{"formula": "tetragonal intermetallic La2Cu2In", "sg": "#127", "case": "(201) slab, terminated by Cu over La", "xc": "r2SCAN", "outer atoms move out from slab middle (Cu) [Å]": -0.23}